Calculations on the Sc-Pd-Cu compound Sc$_{2}$PdCu [P4/mmm] with MS-B86bl (remark: doubtful: it includes the strain energy of another functional's geometry) yield a ΔH$_{f}$ of -0.62 eV atom⁻¹.